Computed values

ScPtPd2 [P4/mmm] by DFT (r2SCAN) -> incompressibility 178 GPa